compound & symmetry & system & theory & result \\
\hline
coesite (SiO2) & C2/c & -0.8% uniaxial strain along [001] & DFT-r2SCAN & harmonic average of the effective mass of holes over crystal directions 3.363 m_0; energy difference ΔE with respect to the unstrained lattice 0.391 meV per atom; stress along the uniaxial loading direction (positive for tension) -1.029 GPa \\
LiLuS2 & R-3m & -4.5% biaxial strain in the (0001) plane & SCAN & harmonic average of the effective mass of holes over crystal directions 0.522 m_0 \\